DFT results

Q: What does r2SCAN with HSE06 band edges give for a film of largely disordered BaW on a-ZrO₂, with 4.5 interfacial O atoms per nm² (remark: a learned potential made the glass; doubtful)?
A: The ΦBp is 4.393 eV.

Task: estimate the r2SCAN+rVV10 result for a BiOBr/MoTe₂ van der Waals heterostructure.
Answer: interlayer binding energy 13.65 meV Å⁻², interlayer distance d 3.703 Å and interface dipole -0.02 eV

Q: What does r2SCAN give for a film of largely disordered BeTi on a-HfO₂, with 2 interfacial O atoms per nm² (remark: a learned potential made the glass)?
A: The vacuum WF of the gate electrode with the dielectric removed is 3.764 eV and the rigid work of separation is 3.760 J/m^2.

Task: estimate the r2SCAN+rVV10 result for TiSi₂(010) [Fddd] grown on monoclinic Bi₂O₃(101̄).
Answer: minimum interfacial distance 1.63 Å and interface dipole 1.10 eV

Q: What does r2SCAN+rVV10 give for I4/mmm Y2BiO2(001) on Cmc21 Cs2Se3(010)?
A: The minimum interfacial distance is 2.71 Å and the interface dipole is 2.46 eV.

Task: estimate the r2SCAN+rVV10 with HSE06 band edges result for the tetragonal Pt₂Si(100)/cubic LaP(100) interface (remark: this method failed a lab check: a barrier's change between two metals on one substrate).
Answer: ΦBn -0.30 eV and ΦBp 0.38 eV

Q: What does r2SCAN give for a-Sn₀.₆Si₀.₄O₂ on top of GaN (remark: a learned potential made the glass)?
A: The gate dielectric density is 4.231 g/cm^3 and the insulator ε∞ is 2.937.

Task: estimate the a dielectric-dependent hybrid + SOC result for the Sr₀.₅Pb₀.₅Sn₀.₅Ti₀.₅O₃/PbTiO₃ heterojunction, pseudomorphic on PbTiO₃(001).
Answer: valence band discontinuity ΔEv (positive if higher in the first layer) -0.289 eV, computed band gap Eg of the first layer 3.807 eV and computed band gap Eg of the second layer 2.467 eV

Task: estimate the r2SCAN+rVV10 with HSE06 band edges result for the B32 LiGa(111)/hexagonal WS₂(0001) interface (remark: this method failed a lab check: a barrier's change between two metals on one substrate).
Answer: ΦBn 0.34 eV and ΦBp 1.16 eV

Q: What does r2SCAN+rVV10 with HSE06 band edges give for the cubic LaPb₃(111)/hexagonal InN(0001)A interface (remark: this method failed a lab check: a barrier's change between two metals on one substrate)?
A: The ΦBn is -0.45 eV and the ΦBp is 1.13 eV.

Task: estimate the r2SCAN+rVV10 with HSE06 band edges result for the orthorhombic PtSi(100)/orthorhombic Sr₂In₂O₅(100) interface (remark: this method failed a lab check: a barrier's change between two metals on one substrate).
Answer: ΦBn 0.05 eV and ΦBp 2.24 eV

Q: What does r2SCAN+rVV10 give for cubic GaAs(100) on a cubic AlAs(100) substrate, lattice match 2?
A: The valence band discontinuity ΔEv (positive if higher in the film) is 0.55 eV.
In experiments on the interface of AlAs with GaAs, the valence band offset is 0.55 eV (GaAs's edge is the higher, approximate, (001) superlattice, photoluminescence).

Q: What does r2SCAN+rVV10 give for layered perovskite Ca₃Ti₂O₇(100) grown on tetragonal SrTiN₂(001)?
A: The W_sep is 1.88 J/m^2, the minimum interfacial distance is 2.36 Å and the interface dipole is 0.38 eV.

Q: What does r2SCAN+rVV10 give for orthorhombic Cu₃Sn(001) grown on P-AuBr(001) (remark: this method failed a lab check: work of separation)?
A: The W_sep is 0.32 J/m^2.

Q: What does r2SCAN give for the YRh/α-Ga₂O₃(0001) interface?
A: The interface energy per unit area is -1.91 J/m^2.

Q: What does r2SCAN+rVV10 with HSE06 band edges give for cubic Na₂Se(111) on a cubic PbS(111) substrate?
A: The valence band discontinuity ΔEv (positive if higher in the film) is -1.26 eV.